First-principles data

formula, space group, theory, density of states at the Fermi energy including spin-orbit interaction [per eV per atom]
Mg3In3Sn, P63/m, DFT (r2SCAN), 0.45
CaAu3Al7, R-3c, DFT (r2SCAN), 0.38
BaYPdTe3, Cmcm, r²SCAN+rVV10, 0.54
As1 Te2, #4, r²SCAN+rVV10, 0.02